formula, space group, case, method, remark, surface energy per unit area [J/m^2]
ZrTaC2, C2/m, "(010) surface, 6.4 Å film", PBEsol, -, 3.57
WPd5Cu4, P4/mmm, "(110) surface, 3.9 Å film", HISS, doubtful: it includes the strain energy of another functional's geometry, 1.67
Pt7Ni4, P-1, "(1 0 0)-oriented surface, 13.6 Å thick", PBEsol, -, 2.26
La2ZnCrO6, R-3, "(11-20)-oriented surface, 8.3 Å thick", r2SCAN+rVV10, doubtful: it includes the strain energy of another functional's geometry, 1.23